clean (100) facet of the cubic polymorph of TaN (distorted structure), surface Ta atom (bonded to H and 5 N; 0.6 Å below the adsorbate-free surface's top heavy atom; one of 3 alike) beside reacted SiH3Cl (split into SiH2 (on N and Ta), H (on Ta) and Cl (on Ta)), coverage = 0.65/nm2 / r2SCAN+rVV10 (remark: the thin slab distorts; the surface is metastable, as it has a lower form; other products may be lower) / bond length Ta-H 1.96 Å / shortest bond length Ta-N 2.21 Å / longest bond length Ta-N 2.35 Å